Relaxed structures from a DFT study of interstitial He at the C core of the basal 30° Shockley partial in SiC (P63mc)

They can include metastable forms and reference structures, such as a clean host or a free molecule. Learned potentials proposed many of the starting structures, and made any amorphous part.

The defect in the dipole's cell (C448HeSi448, charge -1, net moment 1 μB), relaxed in r2SCAN:
897
Lattice="19.1785 -20.1684 -0.681 18.2296 20.1684 0.7312 0 0 12.3107" pbc="T T T"
Si 20.817 -2.2 0.131
C 15.377 -0.329 0.068
Si 11.853 0.282 0.11
C 17.267 -17.958 0.195
Si 20.836 -17.335 0.2
C 20.897 -5.353 0.241
Si 19.104 -4.729 0.226
C 19.053 -2.834 0.154
C 24.433 -2.8 0.185
Si 15.475 -2.218 0.18
Si 26.208 -2.137 0.198
C 15.551 -15.436 0.287
C 20.886 -15.443 0.253
Si 19.113 -14.81 0.263
C 19.14 -12.914 0.293
C 24.498 -12.923 0.319
Si 15.584 -12.288 0.325
Si 20.925 -12.29 0.294
C 15.592 -10.404 0.323
C 20.932 -10.398 0.304
Si 17.368 -9.771 0.302
Si 22.714 -9.763 0.327
C 17.36 -7.879 0.283
C 22.706 -7.861 0.319
Si 15.579 -7.258 0.296
Si 20.918 -7.244 0.284
C 15.558 -5.374 0.265
Si 13.773 -4.748 0.301
Si 24.473 -4.697 0.279
C 13.724 -2.857 0.255
C 13.805 -12.905 0.364
C 10.258 -10.392 0.426
C 26.287 -10.401 0.389
Si 12.036 -9.772 0.373
C 12.033 -7.891 0.352
Si 10.255 -7.274 0.41
Si 26.285 -7.212 0.395
C 10.252 -5.402 0.415
C 26.281 -5.299 0.361
Si 10.238 -2.318 0.415
C 10.251 -0.498 0.448
Si 28.071 -9.768 0.456
C 28.066 -7.855 0.481
Si 8.478 -4.782 0.502
Si 29.895 -4.699 0.546
C 31.672 -5.35 0.6
C 8.478 -2.911 0.559
C 29.939 -2.802 0.606
C 3.223 -2.843 0.669
Si 5.009 -2.219 0.652
Si 31.752 -2.192 0.693
C 5.09 -0.325 0.748
Si 8.64 0.268 0.744
C 31.878 -0.297 0.839
Si 3.335 0.311 0.777
Si 35.419 0.32 0.842
Si 30.141 0.344 0.912
C 3.425 2.202 0.879
C 8.824 2.144 1.024
C 30.201 2.241 1.027
Si 7.039 2.799 0.953
Si 33.738 2.845 0.964
C 7.082 4.696 1.007
Si 5.299 5.341 0.972
Si 7.11 7.861 1.047
Si 28.479 2.971 1.143
Si 10.7 5.303 1.138
Si 32.016 5.374 1.071
C 10.691 7.218 1.133
C 28.49 4.826 1.164
Si 26.709 5.421 1.241
C 26.708 7.297 1.233
Si 12.474 7.855 1.213
Si 28.488 7.905 1.173
C 12.465 9.757 1.221
Si 24.927 10.401 1.228
C 24.929 12.281 1.222
C 24.999 2.252 1.316
C 12.504 4.702 1.276
C 23.183 4.753 1.323
Si 16.077 5.349 1.331
Si 21.404 5.373 1.344
C 16.053 7.247 1.288
C 21.384 7.264 1.311
Si 17.828 7.876 1.307
Si 23.154 7.897 1.286
C 17.818 9.766 1.296
C 23.15 9.776 1.267
Si 14.249 10.391 1.266
Si 19.597 10.4 1.295
C 14.253 12.292 1.286
C 19.603 12.293 1.302
Si 12.472 12.923 1.252
Si 17.828 12.916 1.311
Si 23.161 12.912 1.27
C 17.852 14.805 1.343
C 23.176 14.794 1.301
Si 16.081 15.438 1.342
Si 21.414 15.433 1.339
Si 25.073 0.352 1.437
C 14.351 2.192 1.431
C 19.708 2.215 1.428
Si 12.535 2.804 1.377
Si 17.918 2.835 1.427
Si 23.224 2.865 1.372
C 17.867 4.726 1.36
C 16.13 17.334 1.404
Si 17.922 17.964 1.421
C 23.344 -0.298 1.525
Si 19.805 0.32 1.53
C 17.998 19.859 1.501
C 18.057 -0.322 1.565
Si 14.473 0.297 1.604
C 19.928 -17.96 1.724
Si 18.165 -17.33 1.742
C 16.391 -2.847 1.719
C 21.732 -2.823 1.692
Si 18.146 -2.21 1.678
Si 23.501 -2.182 1.688
C 12.717 -0.362 1.711
C 18.213 -15.44 1.796
Si 16.445 -14.806 1.825
Si 21.79 -14.814 1.803
C 21.816 -12.915 1.832
Si 18.251 -12.29 1.836
C 18.26 -10.402 1.84
Si 20.038 -9.768 1.84
C 14.698 -7.886 1.845
C 20.031 -7.872 1.825
Si 18.247 -7.253 1.815
C 18.225 -5.365 1.776
C 23.582 -5.335 1.82
Si 16.438 -4.739 1.786
Si 21.782 -4.718 1.774
C 27.206 -2.721 1.818
Si 12.837 -2.245 1.807
C 16.47 -12.914 1.855
Si 12.923 -12.275 1.913
Si 23.605 -12.293 1.856
C 12.928 -10.4 1.904
C 23.609 -10.395 1.873
Si 14.703 -9.773 1.866
Si 25.393 -9.76 1.919
C 25.388 -7.847 1.923
Si 12.917 -7.271 1.88
Si 23.597 -7.231 1.863
C 12.904 -5.394 1.862
Si 27.191 -4.655 1.906
Si 9.365 -9.773 1.972
C 9.363 -7.898 1.956
Si 7.59 -7.276 2.022
Si 28.965 -7.224 2.038
C 7.595 -5.404 2.049
Si 11.125 -4.779 1.951
C 11.095 -2.891 1.977
C 28.975 -5.317 2.054
Si 5.838 -4.749 2.11
Si 7.649 -2.252 2.136
Si 29.051 -2.16 2.146
Si 32.581 -4.722 2.163
C 5.866 -2.859 2.174
C 32.63 -2.825 2.23
Si 2.351 -2.208 2.219
Si 34.43 -2.201 2.269
C 7.744 -0.357 2.266
C 2.421 -0.313 2.296
Si 0.668 0.318 2.319
Si 5.99 0.292 2.31
Si 27.635 0.55 2.349
C 34.516 -0.306 2.368
Si 32.76 0.329 2.404
Si 4.337 2.823 2.44
C 29.273 -0.294 2.457
C 6.11 2.183 2.459
C 32.843 2.219 2.498
C 4.388 4.717 2.495
Si 9.778 2.73 2.639
Si 31.091 2.861 2.568
C 9.792 4.652 2.641
C 31.124 4.749 2.616
Si 8 5.31 2.57
C 8.007 7.224 2.592
C 27.619 2.368 2.706
Si 29.369 5.418 2.695
C 29.376 7.294 2.703
Si 9.793 7.85 2.662
C 9.787 9.758 2.686
Si 25.851 2.918 2.826
C 25.827 4.79 2.799
Si 13.398 5.336 2.811
Si 24.054 5.397 2.846
C 13.378 7.238 2.77
C 24.043 7.281 2.822
Si 15.156 7.868 2.816
Si 20.494 7.885 2.848
Si 25.818 7.904 2.778
C 15.145 9.762 2.811
C 20.486 9.77 2.832
C 25.815 9.777 2.759
Si 11.569 10.393 2.751
Si 16.926 10.395 2.832
Si 22.263 10.404 2.811
C 11.569 12.302 2.776
C 16.932 12.292 2.845
C 22.268 12.291 2.812
Si 15.153 12.915 2.834
Si 20.497 12.916 2.841
C 11.609 2.135 2.905
C 22.359 2.229 2.93
C 15.195 4.717 2.873
C 20.529 4.736 2.894
Si 18.746 5.361 2.892
C 18.722 7.256 2.853
C 15.177 14.808 2.865
C 20.517 14.802 2.872
Si 18.75 15.436 2.891
C 18.794 17.33 2.949
C 26.054 -0.248 2.991
Si 22.447 0.335 3.044
C 17.046 2.207 2.978
Si 15.245 2.824 2.954
Si 20.578 2.847 2.952
C 15.425 -0.337 3.129
C 20.703 -0.312 3.088
Si 17.161 0.31 3.087
C 19.053 -2.835 3.231
Si 20.815 -2.199 3.209
C 17.266 -17.957 3.272
Si 20.831 -17.333 3.278
C 20.884 -15.441 3.332
Si 19.111 -14.809 3.341
C 15.569 -5.382 3.342
C 20.897 -5.354 3.32
Si 19.105 -4.73 3.304
C 13.758 -2.878 3.326
C 24.448 -2.787 3.262
Si 15.5 -2.225 3.252
Si 26.236 -2.118 3.282
Si 11.793 0.243 3.28
C 15.551 -15.435 3.364
C 13.806 -12.906 3.441
C 19.139 -12.914 3.37
C 24.498 -12.923 3.397
Si 15.585 -12.29 3.401
Si 20.924 -12.29 3.372
C 15.593 -10.407 3.399
C 20.932 -10.398 3.382
Si 17.37 -9.774 3.379
Si 22.714 -9.764 3.405
C 12.034 -7.9 3.43
C 17.365 -7.882 3.36
C 22.706 -7.862 3.397
Si 15.585 -7.264 3.373
Si 20.918 -7.245 3.362
C 26.283 -5.299 3.437
Si 13.788 -4.765 3.378
Si 24.479 -4.69 3.356
C 10.256 -10.393 3.503
C 26.288 -10.403 3.467
Si 12.037 -9.778 3.45
Si 28.071 -9.768 3.534
Si 10.251 -7.294 3.485
Si 26.285 -7.212 3.472
C 10.246 -5.432 3.492
C 28.067 -7.854 3.558
Si 8.478 -4.791 3.586
Si 29.893 -4.7 3.629
Si 10.236 -2.327 3.595
C 31.672 -5.35 3.678
C 8.474 -2.919 3.652
C 3.214 -2.845 3.744
C 29.935 -2.803 3.696
Si 4.994 -2.22 3.73
Si 31.747 -2.188 3.777
C 5.058 -0.326 3.817
Si 3.316 0.312 3.848
C 31.858 -0.294 3.936
Si 8.582 0.255 3.878
Si 35.419 0.321 3.917
Si 30.101 0.352 4.008
C 3.418 2.204 3.957
Si 7.033 2.799 4.037
Si 33.738 2.845 4.041
C 10.22 -0.515 4.146
C 8.81 2.137 4.104
C 30.204 2.24 4.111
C 7.08 4.695 4.085
Si 5.299 5.342 4.051
Si 32.017 5.374 4.148
Si 7.111 7.859 4.125
Si 28.474 2.927 4.23
C 28.485 4.802 4.246
Si 10.701 5.295 4.21
C 10.692 7.213 4.209
C 12.506 4.689 4.337
Si 26.711 5.415 4.32
C 26.709 7.293 4.31
Si 12.474 7.855 4.291
Si 28.487 7.905 4.25
C 12.465 9.756 4.299
C 23.149 9.775 4.344
Si 14.249 10.39 4.344
Si 24.927 10.4 4.306
C 24.928 12.28 4.301
Si 12.472 12.923 4.33
Si 23.159 12.91 4.347
C 24.999 2.261 4.391
Si 12.538 2.79 4.431
Si 23.224 2.865 4.447
C 17.868 4.726 4.439
C 23.182 4.753 4.4
Si 16.079 5.349 4.41
Si 21.404 5.373 4.421
C 16.054 7.247 4.366
C 21.384 7.265 4.389
Si 17.829 7.876 4.385
Si 23.153 7.897 4.363
C 17.819 9.766 4.373
Si 19.597 10.399 4.373
C 14.253 12.292 4.363
C 19.603 12.292 4.38
Si 17.828 12.915 4.389
C 17.852 14.804 4.42
C 23.172 14.791 4.378
Si 16.081 15.438 4.42
Si 21.41 15.432 4.417
Si 25.112 0.369 4.498
C 14.364 2.19 4.495
C 19.711 2.216 4.507
Si 17.921 2.836 4.506
C 16.13 17.333 4.48
Si 17.92 17.964 4.497
C 18.06 -0.321 4.649
C 23.363 -0.289 4.587
Si 19.806 0.32 4.612
C 17.996 19.859 4.575
C 12.856 -0.374 4.726
Si 14.545 0.292 4.652
C 19.925 -17.959 4.802
Si 18.163 -17.329 4.82
C 16.399 -2.848 4.8
C 21.734 -2.82 4.768
Si 18.151 -2.21 4.758
Si 23.505 -2.174 4.761
C 18.212 -15.439 4.874
Si 16.444 -14.806 4.904
Si 21.788 -14.812 4.881
C 16.469 -12.914 4.933
C 21.816 -12.913 4.91
Si 18.251 -12.291 4.914
Si 23.606 -12.295 4.934
C 18.26 -10.403 4.918
Si 14.708 -9.78 4.944
Si 20.039 -9.769 4.918
C 14.709 -7.899 4.922
C 20.032 -7.873 4.903
Si 18.248 -7.254 4.893
Si 23.598 -7.231 4.939
C 12.932 -5.43 4.937
C 18.228 -5.367 4.855
C 23.583 -5.335 4.894
Si 16.443 -4.741 4.865
Si 21.784 -4.717 4.851
C 27.197 -2.731 4.899
Si 12.879 -2.271 4.869
Si 12.924 -12.277 4.991
C 12.93 -10.402 4.982
C 23.609 -10.396 4.951
Si 25.394 -9.761 4.996
C 9.362 -7.904 5.037
C 25.388 -7.847 5.001
Si 12.931 -7.293 4.957
Si 11.156 -4.845 5.013
Si 27.188 -4.658 4.984
C 11.172 -3.018 5.012
Si 9.364 -9.776 5.052
Si 7.589 -7.278 5.102
Si 28.965 -7.226 5.116
C 7.59 -5.407 5.128
C 28.973 -5.321 5.133
Si 5.83 -4.754 5.188
Si 32.583 -4.724 5.24
Si 7.608 -2.247 5.212
Si 29.022 -2.148 5.225
C 5.842 -2.869 5.25
C 32.636 -2.828 5.306
Si 2.345 -2.208 5.298
Si 34.433 -2.201 5.346
C 7.618 -0.36 5.333
C 2.412 -0.313 5.374
C 34.525 -0.307 5.444
Si 0.661 0.318 5.397
Si 5.928 0.297 5.388
C 29.161 -0.263 5.518
Si 32.773 0.33 5.474
C 6.095 2.186 5.537
Si 4.33 2.829 5.519
C 32.847 2.22 5.575
Si 31.095 2.863 5.642
C 4.386 4.72 5.573
Si 8.004 5.304 5.647
Si 9.798 2.723 5.705
C 9.798 4.647 5.715
C 31.126 4.75 5.693
C 8.009 7.221 5.67
Si 9.794 7.848 5.738
C 27.591 2.372 5.78
Si 29.371 5.42 5.764
C 13.376 7.232 5.844
C 29.377 7.295 5.778
C 9.787 9.756 5.763
C 25.814 9.775 5.836
Si 11.569 10.393 5.829
C 10.254 -0.527 5.902
Si 25.837 2.928 5.901
C 25.821 4.797 5.879
Si 13.395 5.327 5.885
Si 24.05 5.4 5.924
C 18.722 7.255 5.931
C 24.041 7.283 5.9
Si 15.154 7.865 5.893
Si 20.494 7.884 5.926
Si 25.817 7.903 5.855
C 15.144 9.76 5.889
C 20.486 9.77 5.91
Si 16.926 10.394 5.91
Si 22.263 10.403 5.889
C 11.569 12.301 5.854
C 16.932 12.291 5.923
C 22.267 12.29 5.89
Si 15.153 12.915 5.912
Si 20.496 12.915 5.919
C 15.178 14.807 5.943
C 25.947 -0.285 6.048
C 11.646 2.148 5.96
C 22.362 2.229 6.009
Si 15.242 2.822 6.029
Si 20.58 2.847 6.031
C 15.194 4.714 5.95
C 20.53 4.736 5.973
Si 18.746 5.36 5.97
C 20.515 14.801 5.951
Si 18.749 15.436 5.969
C 18.79 17.33 6.027
Si 22.458 0.335 6.115
Si 27.589 0.553 6.143
C 17.045 2.206 6.055
C 15.428 -0.334 6.218
C 20.711 -0.311 6.167
Si 11.885 0.25 6.18
Si 17.162 0.31 6.175
C 19.055 -2.834 6.312
C 24.432 -2.8 6.341
Si 15.504 -2.224 6.333
Si 20.818 -2.199 6.288
C 17.266 -17.957 6.351
Si 20.829 -17.331 6.355
C 15.55 -15.435 6.443
C 20.882 -15.44 6.409
Si 19.111 -14.808 6.418
C 19.139 -12.913 6.448
C 17.366 -7.883 6.438
Si 20.919 -7.245 6.44
C 15.573 -5.383 6.42
C 20.898 -5.354 6.397
Si 19.106 -4.729 6.383
Si 24.473 -4.696 6.435
C 13.768 -2.881 6.405
Si 26.208 -2.137 6.353
C 13.805 -12.906 6.52
C 24.501 -12.927 6.474
Si 15.584 -12.29 6.481
Si 20.924 -12.29 6.45
C 15.594 -10.408 6.479
C 20.932 -10.398 6.46
C 26.288 -10.403 6.544
Si 12.037 -9.779 6.529
Si 17.37 -9.774 6.458
Si 22.714 -9.763 6.482
C 12.035 -7.902 6.508
C 22.707 -7.861 6.475
Si 15.587 -7.266 6.451
C 26.28 -5.299 6.516
Si 13.792 -4.768 6.455
Si 10.268 -2.328 6.501
C 10.257 -10.395 6.583
Si 28.071 -9.769 6.611
C 28.066 -7.855 6.636
Si 10.252 -7.296 6.566
Si 26.285 -7.212 6.551
C 10.249 -5.438 6.564
Si 8.485 -4.784 6.655
Si 29.895 -4.699 6.702
C 8.492 -2.907 6.701
C 31.673 -5.35 6.755
C 3.208 -2.847 6.823
C 29.939 -2.801 6.761
Si 4.985 -2.22 6.809
Si 31.753 -2.192 6.848
Si 8.689 0.21 6.82
C 5.028 -0.327 6.899
Si 3.301 0.314 6.931
C 31.878 -0.297 6.995
Si 35.418 0.321 6.998
C 3.413 2.206 7.035
Si 30.141 0.344 7.068
Si 7.052 2.774 7.106
Si 33.737 2.845 7.12
Si 5.305 5.334 7.127
C 8.848 2.102 7.165
C 30.201 2.242 7.183
C 7.09 4.681 7.161
Si 32.016 5.373 7.226
Si 7.112 7.858 7.202
Si 28.479 2.971 7.299
C 28.49 4.826 7.32
Si 10.7 5.294 7.287
C 10.691 7.213 7.286
Si 28.487 7.903 7.329
C 12.504 4.689 7.416
Si 26.709 5.42 7.397
C 16.053 7.246 7.444
C 26.708 7.295 7.388
Si 12.473 7.852 7.367
Si 23.153 7.897 7.442
C 12.465 9.755 7.376
C 23.149 9.775 7.423
Si 14.249 10.39 7.421
Si 24.927 10.399 7.384
C 14.253 12.291 7.441
C 24.928 12.278 7.379
Si 12.472 12.923 7.407
Si 23.158 12.908 7.426
C 24.999 2.252 7.472
Si 12.534 2.789 7.509
Si 23.224 2.864 7.529
C 17.866 4.726 7.517
C 23.183 4.752 7.479
Si 16.076 5.348 7.488
Si 21.404 5.372 7.5
C 21.384 7.264 7.467
Si 17.828 7.875 7.463
C 17.818 9.765 7.451
Si 19.597 10.399 7.45
C 19.603 12.292 7.458
Si 17.828 12.915 7.467
C 17.851 14.804 7.499
C 23.17 14.788 7.457
Si 16.081 15.438 7.498
Si 21.408 15.431 7.495
Si 25.073 0.352 7.594
C 14.355 2.189 7.572
C 19.709 2.215 7.585
Si 17.918 2.835 7.584
C 16.129 17.333 7.56
Si 17.92 17.964 7.578
C 18.059 -0.321 7.731
C 23.344 -0.298 7.683
Si 14.491 0.291 7.721
Si 19.806 0.32 7.692
C 17.996 19.859 7.658
C 21.731 -2.823 7.85
Si 18.149 -2.21 7.839
Si 23.501 -2.182 7.845
C 12.76 -0.37 7.762
C 19.927 -17.959 7.882
Si 18.165 -17.329 7.899
C 18.227 -5.366 7.934
Si 16.441 -4.739 7.944
Si 21.782 -4.718 7.931
C 16.395 -2.846 7.883
Si 12.849 -2.256 7.927
C 18.213 -15.44 7.952
Si 16.445 -14.806 7.982
Si 21.79 -14.814 7.957
C 16.47 -12.914 8.012
C 21.817 -12.914 7.987
Si 18.251 -12.29 7.992
Si 23.606 -12.296 8.01
C 18.26 -10.403 7.997
C 23.609 -10.396 8.028
Si 14.705 -9.776 8.022
Si 20.038 -9.768 7.996
C 14.703 -7.892 7.999
C 20.031 -7.872 7.981
Si 12.924 -7.279 8.034
Si 18.248 -7.253 7.971
Si 23.597 -7.231 8.018
C 12.918 -5.408 8.012
C 23.582 -5.335 7.976
C 11.13 -2.936 8.041
C 27.206 -2.721 7.973
Si 12.923 -12.276 8.07
C 12.929 -10.401 8.062
Si 9.365 -9.774 8.131
Si 25.393 -9.76 8.073
C 9.363 -7.901 8.117
C 25.388 -7.848 8.078
Si 11.141 -4.796 8.071
Si 27.191 -4.655 8.061
Si 7.59 -7.274 8.177
Si 28.965 -7.224 8.193
C 7.595 -5.404 8.199
C 28.975 -5.318 8.209
Si 5.835 -4.75 8.261
Si 32.581 -4.722 8.319
C 5.856 -2.865 8.317
Si 7.637 -2.246 8.272
Si 29.051 -2.16 8.302
C 7.674 -0.364 8.337
C 32.63 -2.825 8.386
Si 2.348 -2.208 8.378
Si 34.43 -2.201 8.426
Si 5.96 0.292 8.43
C 2.416 -0.313 8.461
C 34.517 -0.306 8.526
Si 0.665 0.318 8.48
Si 27.635 0.55 8.504
C 29.273 -0.294 8.612
Si 32.76 0.329 8.561
C 6.104 2.181 8.607
Si 4.337 2.825 8.591
C 4.388 4.718 8.649
C 32.843 2.219 8.654
Si 31.091 2.861 8.724
Si 8.005 5.304 8.723
C 8.008 7.222 8.746
Si 9.792 2.717 8.779
C 9.796 4.647 8.791
C 31.124 4.749 8.771
Si 9.793 7.848 8.815
C 9.787 9.756 8.84
C 27.62 2.368 8.862
Si 29.369 5.418 8.851
C 13.375 7.232 8.922
C 29.376 7.294 8.86
Si 25.817 7.904 8.933
C 25.815 9.776 8.915
Si 11.569 10.392 8.906
C 11.569 12.301 8.931
C 11.635 2.147 9.039
Si 25.852 2.918 8.982
C 15.191 4.713 9.028
C 25.827 4.79 8.955
Si 13.393 5.327 8.963
Si 18.745 5.36 9.048
Si 24.054 5.397 9.002
C 18.721 7.255 9.009
C 24.043 7.281 8.978
Si 15.153 7.865 8.971
Si 20.493 7.884 9.004
C 15.144 9.759 8.966
C 20.486 9.77 8.988
Si 16.925 10.394 8.988
Si 22.262 10.403 8.967
C 16.931 12.291 9.001
C 22.267 12.29 8.969
Si 15.153 12.915 8.99
Si 20.496 12.915 8.998
C 15.177 14.808 9.021
C 20.516 14.801 9.03
Si 18.75 15.436 9.047
C 26.055 -0.247 9.147
C 17.039 2.206 9.132
C 22.357 2.229 9.087
Si 15.236 2.819 9.107
Si 20.577 2.847 9.109
C 20.528 4.736 9.051
C 18.792 17.33 9.106
C 20.701 -0.312 9.248
Si 11.792 0.231 9.239
Si 17.14 0.309 9.248
Si 22.446 0.335 9.202
C 10.178 -0.525 9.316
C 15.391 -0.332 9.289
C 17.267 -17.957 9.428
Si 20.835 -17.334 9.433
C 19.051 -2.834 9.392
C 24.449 -2.787 9.417
Si 15.482 -2.22 9.41
Si 20.814 -2.199 9.368
Si 26.236 -2.118 9.437
C 15.551 -15.435 9.52
C 20.886 -15.442 9.486
Si 19.113 -14.81 9.496
C 19.14 -12.914 9.526
Si 20.925 -12.29 9.527
C 20.932 -10.398 9.538
Si 17.369 -9.772 9.535
C 17.362 -7.879 9.516
Si 15.581 -7.259 9.529
Si 20.918 -7.244 9.518
C 15.562 -5.375 9.498
C 20.896 -5.354 9.476
Si 13.778 -4.752 9.532
Si 19.104 -4.729 9.462
Si 24.479 -4.69 9.512
C 13.735 -2.86 9.482
C 13.806 -12.905 9.598
C 24.499 -12.923 9.552
Si 15.585 -12.288 9.558
C 15.593 -10.405 9.557
C 26.287 -10.402 9.621
Si 12.037 -9.773 9.607
Si 22.714 -9.764 9.56
C 12.034 -7.894 9.585
C 22.705 -7.862 9.553
Si 10.255 -7.278 9.64
Si 26.285 -7.212 9.627
C 10.253 -5.41 9.636
C 26.283 -5.299 9.592
Si 10.228 -2.283 9.581
C 10.257 -10.391 9.661
Si 28.071 -9.768 9.688
C 28.067 -7.855 9.713
Si 8.48 -4.778 9.731
C 31.672 -5.35 9.834
Si 29.893 -4.7 9.784
C 8.473 -2.915 9.78
C 3.22 -2.844 9.9
C 29.935 -2.803 9.851
Si 5.005 -2.22 9.882
Si 31.747 -2.188 9.933
Si 8.638 0.221 9.883
C 5.081 -0.327 9.974
Si 3.331 0.311 10.009
C 31.858 -0.294 10.091
Si 35.421 0.321 10.075
C 3.424 2.202 10.112
Si 30.101 0.352 10.163
C 8.814 2.137 10.24
Si 7.045 2.791 10.179
Si 33.738 2.845 10.197
C 7.082 4.694 10.238
Si 5.301 5.34 10.204
C 30.204 2.24 10.267
Si 32.017 5.374 10.304
Si 7.111 7.86 10.278
Si 28.474 2.927 10.386
C 28.485 4.802 10.401
Si 10.698 5.297 10.361
C 10.69 7.215 10.363
Si 12.472 7.852 10.445
Si 28.487 7.907 10.406
C 24.998 2.261 10.546
C 12.501 4.691 10.496
Si 26.712 5.415 10.475
C 16.052 7.245 10.521
C 21.384 7.265 10.544
C 26.709 7.294 10.466
Si 17.827 7.875 10.541
Si 23.154 7.897 10.519
C 12.465 9.755 10.454
C 17.818 9.765 10.529
C 23.15 9.776 10.5
Si 14.248 10.39 10.499
Si 19.597 10.399 10.528
Si 24.927 10.402 10.461
C 14.253 12.291 10.519
C 19.603 12.292 10.536
C 24.93 12.281 10.456
Si 12.472 12.923 10.485
Si 17.828 12.915 10.545
Si 23.16 12.911 10.503
C 23.175 14.792 10.534
Si 12.533 2.791 10.59
Si 23.224 2.866 10.603
C 17.864 4.725 10.595
C 23.182 4.753 10.556
Si 16.074 5.346 10.565
Si 21.404 5.373 10.577
C 17.852 14.804 10.577
Si 16.081 15.438 10.576
Si 21.413 15.433 10.572
C 16.131 17.333 10.637
C 23.364 -0.289 10.742
Si 25.113 0.369 10.654
C 14.354 2.193 10.653
C 19.705 2.215 10.663
Si 17.914 2.834 10.662
Si 17.922 17.964 10.655
C 17.999 19.859 10.736
C 18.041 -0.321 10.808
Si 14.472 0.296 10.808
Si 19.795 0.319 10.769
C 21.735 -2.82 10.924
Si 18.139 -2.209 10.916
Si 23.505 -2.174 10.917
C 12.736 -0.341 10.874
He 10.562 0.924 10.871
C 19.93 -17.96 10.958
Si 18.166 -17.331 10.976
C 18.214 -15.441 11.03
Si 21.791 -14.814 11.035
Si 18.245 -7.251 11.049
C 18.222 -5.364 11.011
C 23.583 -5.335 11.05
Si 16.433 -4.736 11.022
Si 21.784 -4.717 11.007
C 16.381 -2.842 10.96
Si 12.825 -2.23 11.018
Si 16.445 -14.806 11.059
C 16.47 -12.913 11.089
C 21.817 -12.915 11.065
Si 12.924 -12.274 11.147
Si 18.251 -12.29 11.07
Si 23.606 -12.294 11.088
C 12.928 -10.398 11.139
C 18.259 -10.402 11.074
C 23.609 -10.395 11.106
Si 14.704 -9.772 11.099
Si 20.038 -9.768 11.073
C 14.699 -7.887 11.077
C 20.029 -7.872 11.059
Si 12.92 -7.27 11.111
Si 23.598 -7.23 11.094
C 12.909 -5.396 11.091
Si 27.188 -4.658 11.139
C 11.1 -2.913 11.146
C 27.198 -2.731 11.054
Si 9.367 -9.768 11.208
Si 25.394 -9.76 11.151
C 9.366 -7.89 11.193
C 25.388 -7.847 11.156
Si 11.131 -4.777 11.159
Si 7.591 -7.273 11.255
Si 28.965 -7.226 11.271
C 7.596 -5.403 11.279
C 28.973 -5.321 11.288
Si 5.839 -4.748 11.34
Si 32.583 -4.724 11.395
C 5.864 -2.861 11.401
Si 7.646 -2.247 11.353
Si 29.022 -2.148 11.38
C 32.635 -2.828 11.462
Si 2.355 -2.208 11.454
Si 34.433 -2.201 11.502
C 7.732 -0.357 11.46
C 2.43 -0.313 11.535
Si 5.994 0.293 11.529
C 34.524 -0.307 11.6
Si 0.672 0.317 11.556
Si 32.772 0.33 11.629
C 29.161 -0.263 11.673
C 6.112 2.184 11.689
C 32.846 2.22 11.731
Si 4.341 2.823 11.671
C 4.389 4.718 11.727
Si 31.095 2.863 11.798
C 31.126 4.75 11.848
Si 7.996 5.316 11.801
C 8.005 7.228 11.825
C 27.591 2.372 11.935
Si 9.782 2.77 11.877
C 9.791 4.672 11.875
Si 29.371 5.421 11.92
C 29.377 7.296 11.933
Si 9.792 7.85 11.893
C 9.787 9.757 11.918
C 25.822 4.797 12.034
Si 13.391 5.327 12.044
C 13.375 7.233 12.001
Si 15.153 7.865 12.049
Si 25.818 7.906 12.01
C 15.144 9.76 12.044
C 25.817 9.779 11.992
Si 11.569 10.393 11.983
Si 22.263 10.404 12.044
C 11.569 12.301 12.009
C 22.269 12.292 12.046
Si 25.837 2.928 12.056
C 15.189 4.713 12.108
C 20.529 4.736 12.127
Si 18.746 5.36 12.124
Si 24.051 5.401 12.079
C 18.722 7.255 12.086
C 24.042 7.284 12.055
Si 20.494 7.885 12.081
C 20.487 9.77 12.065
Si 16.925 10.394 12.065
C 16.932 12.291 12.079
Si 15.153 12.915 12.067
Si 20.497 12.916 12.075
C 15.178 14.807 12.099
C 20.518 14.803 12.107
Si 18.751 15.437 12.125
C 25.948 -0.285 12.203
C 11.652 2.196 12.163
C 17.036 2.206 12.213
C 22.361 2.229 12.163
Si 15.233 2.82 12.188
Si 20.579 2.846 12.185
C 18.797 17.331 12.183
C 20.709 -0.312 12.319
Si 17.132 0.31 12.33
Si 22.457 0.335 12.269
Si 27.589 0.554 12.298
